First-principles data

| Crystal | Space group | System | Method | Result |
|---|---|---|---|---|
| Ca₃VN₃ | Cmcm, No. 63 | titanium on the vanadium site, substituted fraction x = 1/4 | r2SCAN | lattice parameter a 8.565 Å; cell parameter along the b axis 10.37 Å; c lattice constant 5.041 Å; doped-site bond distance d_avg, averaged over the 3 nearest neighbours 1.899 Å; ΔV_atom/V_atom 1.065 % |
| MoCo8 | I4/mmm | - | PBEsol | lattice parameter a 7.433 Å; c lattice constant 3.497 Å; mass density 9.751 g/cm^3; mean NN distance 2.426 Å; minimum interatomic distance 2.415 Å |